Zr2TiIr3 (space group Immm)
functional: DFT (r2SCAN)
plasma energy: 3.79 eV
rms band velocity at the Fermi level: 5.53 ×10⁵ m/s
ρλ: 19.5 ×10⁻¹⁶ Ω m²
minimum plasma frequency: 2.55 eV
plasma frequency along the direction where it is highest: 4.45 eV
ρλ product along the best axis: 14.7 ×10⁻¹⁶ Ω m²

BiSb (space group R-3m)
functional: r²SCAN+rVV10
occupation n_5p per Sb atom: 3.2
DOS-weighted average of E − EF over occupied Sb 5p states: -3.04 eV